Calculated properties

Task: estimate the optB86b-vdW on r2SCAN geometries result for an osmium dopant on a tungsten site in WSi2 (I4/mmm) (remark: not checked against measurements; may not be converged with the cell's size).
Answer: solution energy (against bulk Os and bulk W) 0.81 eV

Task: estimate the r2SCAN+rVV10 result for a gain peak (mostly the scissor of CH2 bonded to three Ru) in the infrared difference spectrum (after less before, reacting groups only, field normal to the surface, 20 cm-1 line width) of the step Me* → CH2* + H* (earlier: Me is adsorbed alone) on Ru(0001) with no preadsorbed species (in-plane cell area of 1.0 nm²) (remark: not checked against measurements; the product may have lower forms).
Answer: infrared intensity gained (per cell, as that of one line of the same height) 4.1 km/mol

Q: What does HSE give for the phosphorus–vacancy complex (P_Si–Vac_Si) in 4H-SiC (hk configuration on the Si sublattice, M = 2 μB (q = +1) and 3 μB (q = 0), metastable geometry in the +1 charge state) (remark: the same atoms are lower as another defect; may be a broken-symmetry spin state; the spin is unsure; such barriers missed their lab check, and real ones can be far lower)?
A: The classical capture barrier from the configuration-coordinate curves (hole capture at charge 0) is 0.22 eV and the Marcus capture barrier (hole capture at charge 0) is 0.24 eV.

Task: estimate the r²SCAN result for a primary knock-on oxygen atom in InGaZnO4 (layered, Ga/Zn-ordered structure, axes b < a < c, bonded to 2 Ga and 2 Zn, 182-atom cell at 0 K, kicked about 3° off the line of one of its bonds, towards that neighbour, 3° from pointing at a bonded neighbour, 82° from the c axis, on a line that passes 0.1 Å from the Ga atom 1.9 Å ahead, one trajectory after a recoil of 35.7 eV) (remark: not checked against measurements; may be off, as a trajectory didn't conserve energy well).
Answer: potential energy over the perfect crystal's (at the trajectory's highest frame) 29.51 eV

Task: estimate the rev-vdW-DF2 result for AlH2I on Al-terminated ZrAl3(110) with the ZrAl₃-type (D0₂₃) structure.
Answer: zero-point energy change on adsorption 0.05 eV, net Bader charge on the adsorbate -1.19 e, work function change on adsorption (one adsorbate per 1.47 nm²) 0.28 eV and highest harmonic wavenumber of the adsorbate 1252 cm-1

Q: What does DD-r2SCAN give for Tc on Ti's site in rutile TiO2 (P42/mnm) (net spin 2 μB at charge -1 and 3 μB at charge -2) (remark: depends on the cell's size; such values missed their lab check)?
A: The vertical photoionization energy (electron release from charge -2) is 1.20 eV.

Task: estimate the HSE result for C on Si's site near the interface of nitrided SiO2 on the polar faces of 4H-SiC (1.1 Å into the 4H-SiC from interface 2, the C face, (000-1), of 4H-SiC against nitrided SiO2, at a site bonded to 2 C + 2 N) (remark: one site in one model; its rebonding leaves an atom further out short of a bond; this method missed its lab check).
Answer: isotropic Si-29 hyperfine coupling of the atom with the most spin (charge state +1) -579.3 MHz

Q: What does r2SCAN+rVV10 give for the reaction Si-CH3 + CH3OH → Si-OCH3 + CH4 of one molecule with one Si-CH3 bond in porous organosilicate glass (SiCOH) with a CH3:Si ratio of 2:3 (Si27C18O45H54 model) (scissile bond of 1.84 Å chosen to give a low-energy transition structure, attacked Si center bearing 3 O and 1 C, departing C bearing 3 H and 1 Si, angled 110°, 111° and 111° from that bond) (remark: not checked against measurements; the glass is a bond-switching model)?
A: The energy of the molecule beside the bond before it reacts (relative to the free gas and the empty glass) is -0.53 eV.

Task: estimate the rev-vdW-DF2//r2SCAN+rVV10 result for the reaction Zr* + 4 F* + iPrOH(g) → Zr vacancy + ZrF3(OiPr)(g) + HF(g) at a top Zr atom (originally bonded to 6 F) on β-ZrF4(100) (1.54 nm² cell) (remark: r2SCAN+rVV10 missed its lab check on which materials etch).
Answer: overall reaction energy per atom removed 2.88 eV

Q: What does r2SCAN molecular dynamics give for the recoil ejection of O from the surface of aminated monoclinic HfO2 (001) carrying 3.8 μ-NH2 per nm² plus 3.8 μ-OH per nm² (single recoil event of 11.03 eV, O knocked outward at 0° to the surface normal, starting 1.25 Å below the highest atom, 2 O-Hf bonds to the substrate, 1.06 nm² supercell at 0 K)?
A: The magnetic moment within the O's atomic spheres (at 4.78 fs) is 0.00 μB, the magnetic moment within the O's atomic spheres (at 10.22 fs) is 0.00 μB, the magnetic moment within the O's atomic spheres (at 15.69 fs) is 0.00 μB, the magnetic moment within the O's atomic spheres (at 23.75 fs) is 0.70 μB, the magnetic moment within the O's atomic spheres (at 32.74 fs) is 0.77 μB and the magnetic moment within the O's atomic spheres (at 43.24 fs) is 0.97 μB.

Q: What does harmonic transition-state theory on optB88-vdW//rev-vdW-DF2 give for the reaction HCOOH* → COOH* + H* on Mo(321) precovered with 5.4 I per nm² (1.11 nm² cell) (remark: the same calculation in rev-vdW-DF2 missed its lab check on clean surfaces' barriers; the layer rearranges into a higher form than its reference, and a lower one may exist; any barrier to entering the layer is left out; no saddle, as the path falls straight to the products)?
A: The log10 of the reaction probability per collision from the gas (300 °C, if the layer doesn't block it) is -2.4.

Q: What does rev-vdW-DF2//r2SCAN+rVV10 give for the reaction Ni* + 2 F* + 2 Zn(C2H5)2(g) → Ni vacancy + Ni(C2H5)2(g) + 2 ZnF(C2H5)(g) at a top Ni atom (originally bonded to 5 F) on (110)-oriented NiF2 surface (surface area of 1.20 nm² per cell) (remark: r2SCAN+rVV10 missed its lab check on which materials etch; its electronic state is in doubt)?
A: The overall reaction energy per atom removed is 2.79 eV.